Within r2SCAN+rVV10, the etch step (*Ge)(*GeH)GeF2 + F2(g) → (*GeH)GeF3 + *GeF (F2 breaking the Ge-Ge back bond; once the site has reacted with 1 HF) on Ge(110) with a monolayer of H (one on each outermost Ge atom) (lateral cell size: 1.36 nm²) is found to have a d(Ge–F), shorter of the two new bonds, product of 1.73 angstrom and a Ge-F bond length formed in the reaction, product geometry, longer of two of 1.79 angstrom.